First-principles data

compound	space group	case	functional	remark	result
tetragonal Co₃Zn	P4/mmm, No. 123	-	r²SCAN	-	cell length a 2.542 angstrom; length of lattice vector c 7.082 angstrom; density 8.789 g/cm^3; average nearest-neighbor distance 2.480 angstrom; minimum atomic pair distance r_min 2.459 angstrom
tetragonal Pd₄Ag₃Ga	I4/mmm, No. 139	-	MACE-MPA-0 (machine-learned potential)	-	single-crystal elastic constant C44 63.33 GPa; isotropic Poisson ratio (VRH) 0.361; polycrystalline longitudinal sound velocity 4.027 km/s; aggregate shear-wave velocity VS 1.879 km/s; Debye temperature from elastic constants 248.9 K
monoclinic Pd₆Au₂Ag	C2/m, No. 12	-	GGA-PBEsol	-	Debye temperature from elastic constants 257.0 K
tetragonal Cs₂MgI₄	I4/mmm, No. 139	(100) face, 14.5 Å thick layer	MS2	-	E_vac − E_CBM 2.5 eV
MgLu2Ni9	R3m	-	GGA-PBEsol	-	calculated VBM–CBM gap 0.0 eV
trigonal TiWN₂	P3m1, No. 156	(112̄0) face, 6.1 Å thick layer	HSE	-	work function 3.7 eV
tetragonal Mn₂Ga₃	P4/m, No. 83	(100) face, 9.0 Å thick layer	GGA-PBEsol	-	work function 4.4 eV
SbSe2	C2/m	-	LDA	-	calculated VBM–CBM gap 0.5 eV
Cs4IrS2O2	P-1	-	HSE	doubtful: it includes the strain energy of another functional's geometry	enthalpy of mixing ΔH_mix from the C2/m end members Cs₄IrO₄ and Cs₄IrS₄ -10.49 meV atom⁻¹
tetragonal bismuth oxytelluride	I4/mmm, No. 139	-	r²SCAN+rVV10	-	calculated energy of the lowest unoccupied state relative to the highest occupied state 0.157 eV
tetragonal RuPt	P4/mmm, No. 123	-	r²SCAN	-	DOS within ~0.2 eV of EF 1.330 states/eV per atom; average Fermi velocity 4.885 10⁵ m/s
orthorhombic Sc₆Te₅BrS₆	Imm2, No. 44	dopant pair: middle	r²SCAN	-	DOS within ~0.4 eV of EF 0.321 states/eV per atom
Sc3ZrPd2	P4/mmm	-	GGA-PBEsol	-	single-crystal elastic constant C33 118.2 GPa; single-crystal elastic constant C44 51.97 GPa; isotropic Poisson ratio (VRH) 0.323; polycrystalline longitudinal sound velocity 4.890 km/s; aggregate shear-wave velocity VS 2.500 km/s; Debye temperature from elastic constants 311.9 K
Ta2Ru3Rh3	Pm	-	r²SCAN	-	ΔHf -0.4 eV atom⁻¹
monoclinic Mo₁₀Si₅P	C2, No. 5	neutral silicon-on-molybdenum antisite (6-fold site), 32-atom supercell, elemental reference states	HSE	doubtful: it includes the strain energy of another functional's geometry	defect formation enthalpy ΔHf 0.8 eV
ilmenite-type ZnGeO3	R-3	Sc substituting for Zn, 1 in 8	r²SCAN	-	substitution energy -3.1 eV